Calculated properties

Calculations on the 13 O atoms (those within 4 Å of the defect) at an O vacancy holding one H (charge +1; as H on metal; the missing O was bonded to 1 In, 2 Ga and 1 Zn; nearest metals Ga at 1.8 Å, Zn at 2.1 Å, In at 2.3 Å, Ga at 2.3 Å and Ga at 3.4 Å) in amorphous InGaZnO4 with DFT (r2SCAN) (remark: not checked against measurements; a learned potential made the glass; without the cell's charged background, about 0.2 eV higher per unit of positive charge) yield a mean O 1s ΔBE (initial state, same atoms, defective minus defect-free) of 0.12 eV.